Computed values

α-LiAlSi₂O₆, (001) surface plane, film thickness 7.4 Å by GGA-PBEsol => surface energy 1.51 J m⁻²